Calculations on tetragonal ordered Nb$_{0.4}$Ta$_{0.6}$ (space group I4/mmm) with LAK yield a calculated band gap of 0.00 eV.

Calculations on orthorhombic W$_2$MoO$_9$ (space group Cmmm) with HSE06@PBE yield a calculated band gap of 1.86 eV.

With WC, we obtain for tetragonal NbFeZn$_2$ (space group P4/mmm) a calculated band gap of 0.00 eV.

With r2SCAN+rVV10, we obtain for tetragonal Cr$_2$ZrCN$_2$ (space group I4mm) (-1.2% biaxial strain in the (001) plane) a calculated band gap of 0.00 eV.

With PBE+D3(BJ), we obtain for monoclinic ZrPtS$_4$ (space group P2/c) a calculated band gap of 0.88 eV.

Calculations on orthorhombic Si$_3$N$_2$O$_3$ (space group Cmc2$_1$) (on the lattice of Ge3N2O3) with DFT-LDA yield a calculated band gap of 2.94 eV.

Calculations on Ba3RhSbO7 (space group I4mm) with DFT (PBEsol) yield a calculated band gap of 0.00 eV.

With DFT (PBE), we obtain for cubic Al$_3$BN$_4$ (space group P$\bar{4}$3m) a calculated band gap of 3.37 eV.